According to r2SCAN, rhombohedral Fe2Co2Zn in R-3m has a formation energy with respect to competing phases of 101 meV per atom and a density of states at the Fermi level of 0.50 per eV per atom. At the r2SCAN level, monoclinic Na6Mn5Te8 in C2 shows a formation energy with respect to competing phases of 24 meV per atom.